formula, case, method, remark, total electron-impact ionization cross section at 20 eV [Å²], total electron-impact ionization cross section at 30 eV [Å²], total electron-impact ionization cross section at 50 eV [Å²], total electron-impact ionization cross section at 70 eV [Å²], total electron-impact ionization cross section at 100 eV [Å²], total electron-impact ionization cross section at 200 eV [Å²]
gaseous CHF3, name: trifluoromethane, binary-encounter-Bethe (BEB) theory on G0W0 levels//ωB97X-D3(BJ), not checked against measurements, 0.521, 2.12, 4.03, 4.89, 5.33, 4.98